Calculated properties

1. CoScSi2Zr(001) slab (C2/m, monoclinic), 8.2 Å thick film: r2SCAN meta-GGA nearest-neighbor distance averaged over all atoms 2.461 Å, film thickness (nucleus to nucleus) 6.323 Å, minimum atomic pair distance r_min 2.248 Å
2. Y3GeC (Cmcm), (100) surface, 3.7 Å film: r2SCAN meta-GGA nearest-neighbor distance averaged over all atoms 2.410 Å, film thickness (nucleus to nucleus) 2.630 Å, minimum atomic pair distance r_min 2.203 Å
3. MgYZn(10-10) slab (P-62m, hexagonal), 6.4 Å thick film: r2SCAN meta-GGA nearest-neighbor distance averaged over all atoms 2.855 Å, film thickness (nucleus to nucleus) 4.960 Å, minimum atomic pair distance r_min 2.744 Å
4. BCuIr(010) slab (Fdd2, orthorhombic), 9.9 Å thick film: r2SCAN meta-GGA nearest-neighbor distance averaged over all atoms 2.059 Å, film thickness (nucleus to nucleus) 8.678 Å, minimum atomic pair distance r_min 1.983 Å
5. HfNb2Si2(100) slab (P4/mbm, tetragonal), 6.8 Å thick film: r2SCAN meta-GGA nearest-neighbor distance averaged over all atoms 2.553 Å, film thickness (nucleus to nucleus) 5.293 Å, minimum atomic pair distance r_min 2.431 Å
6. PtY5Zn4(101) slab (P4/mmm, tetragonal), 13.8 Å thick film: r2SCAN meta-GGA nearest-neighbor distance averaged over all atoms 2.921 Å, film thickness (nucleus to nucleus) 13.16 Å, minimum atomic pair distance r_min 2.734 Å
7. AlCu6(11-20) slab (R-3m, rhombohedral), 6.5 Å thick film: r2SCAN meta-GGA nearest-neighbor distance averaged over all atoms 2.447 Å, film thickness (nucleus to nucleus) 5.704 Å, minimum atomic pair distance r_min 2.407 Å
8. AsGaMg(001) slab (C2, monoclinic), 15.0 Å thick film: r2SCAN meta-GGA (remark: doubtful: the cell's symmetry or starting geometry may have kept it from a lower structure) nearest-neighbor distance averaged over all atoms 2.560 Å, minimum atomic pair distance r_min 2.519 Å
9. wolframite-type magnesium molybdate(001) slab (P2/c, monoclinic), 7.3 Å thick film: HSE06 hybrid DFT nearest-neighbor distance averaged over all atoms 1.811 Å, film thickness (nucleus to nucleus) 6.853 Å, minimum atomic pair distance r_min 1.733 Å
10. Zr3TiS8 (R-3m), sheet, 3 layers: HSE06+D3 nearest-neighbor distance averaged over all atoms 2.484 Å, thickness d from the bottommost to the topmost atom 15.23 Å, average interlayer spacing 6.153 Å
11. CoGaGeRu(110) slab (F-43m, cubic), 10.4 Å thick film: r2SCAN meta-GGA nearest-neighbor distance averaged over all atoms 2.464 Å, film thickness (nucleus to nucleus) 8.825 Å, minimum atomic pair distance r_min 2.384 Å
12. AuBiCaSe3(010) slab (P21/m, monoclinic), 8.1 Å thick film: DFT (PBEsol) nearest-neighbor distance averaged over all atoms 2.639 Å, film thickness (nucleus to nucleus) 7.488 Å, minimum atomic pair distance r_min 2.468 Å
13. CoHfSi2Zr(010) slab (C2/m, monoclinic), 3.8 Å thick film: r2SCAN meta-GGA nearest-neighbor distance averaged over all atoms 2.418 Å, film thickness (nucleus to nucleus) 2.619 Å, minimum atomic pair distance r_min 2.253 Å
14. Ir4Zn5(110) slab (I4/mmm, tetragonal), 22.5 Å thick film: r2SCAN meta-GGA nearest-neighbor distance averaged over all atoms 2.606 Å, film thickness (nucleus to nucleus) 21.28 Å, minimum atomic pair distance r_min 2.493 Å
15. In3Te(001) slab (Pnma, orthorhombic), 9.7 Å thick film: DFT (PBEsol) nearest-neighbor distance averaged over all atoms 3.038 Å, film thickness (nucleus to nucleus) 8.285 Å, minimum atomic pair distance r_min 2.942 Å
16. AgIn2Sc3(10-10) slab (P-3m1, trigonal), 12.8 Å thick film: r2SCAN meta-GGA nearest-neighbor distance averaged over all atoms 2.932 Å, film thickness (nucleus to nucleus) 11.52 Å, minimum atomic pair distance r_min 2.724 Å